With DD-PBE0 on HSE06 geometries, we obtain for Ca_{Zr}-H_{i} in baddeleyite (ZrO2) (charge 0, spin 1/2, about C1 symmetry, nucleus: Ca with 1 H at 2.21 Å and 7 O at 2.22 to 2.50 Å, part of the defect, 2.5 Å from the atom with the most spin) (remark: this charge is never the stable one; the isotropic part lacks core polarization) a ⁴³Ca Fermi contact coupling of -0.11 MHz and an anisotropic ⁴³Ca hyperfine constant b (A∥ = a + 2b) of -1.13 MHz.
With DD-PBE0 on HSE06 geometries, we obtain for Ca_{Al}-Ca_{Al} in AlN (charge +1, spin 3/2, about C1 symmetry, nucleus: Ca with 5 N at 2.16 to 2.73 Å, part of the defect, 2.28 Å from the atom with the most spin) (remark: the ground state is unsure; the isotropic part lacks core polarization) a ⁴³Ca Fermi contact coupling of -7.28 MHz and an anisotropic ⁴³Ca hyperfine constant b (A∥ = a + 2b) of -2.63 MHz.
Calculations on the Ca_{Al} defect in alpha-Al2O3 (charge +1, spin 1, about C1 symmetry, nucleus: Ca with 6 O at 2.08 to 2.29 Å, part of the defect, 4.08 Å from the atom with the most spin) with r2SCAN on HSE06 geometries (remark: the isotropic part lacks core polarization) yield a ⁴³Ca Fermi contact coupling of -9.55 MHz and an anisotropic ⁴³Ca hyperfine constant b (A∥ = a + 2b) of 1.86 MHz.